crystal  space group  case  method  result
TiNbVIr  F-43m  -  r²SCAN  a 6.203 angstrom; crystallographic density Dx 10.68 g/cm3; average nearest-neighbor distance ⟨dNN⟩ 2.686 angstrom; closest atom–atom distance 2.686 angstrom
trigonal Zr5Te6  P-3m1  -  r²SCAN  a 11.82 angstrom; c-axis length 7.150 angstrom
tetragonal SrSc2In3  P4/mmm  Cd on the In site (Cd_{In}) (14-fold site), 1 in every 12 substituted  r²SCAN  a 3.667 angstrom; c-axis length 11.38 angstrom; mean distance between the dopant and its 14 nearest neighbours 3.293 angstrom; volume change per atom -0.304 %
B11 TiAu  P4/nmm  Sn on the Ti site (Sn_{Ti}), 1 in every 16 substituted  r²SCAN  a 3.331 angstrom; c-axis length 6.119 angstrom; mean distance between the dopant and its 14 nearest neighbours 3.026 angstrom; volume change per atom 0.868 %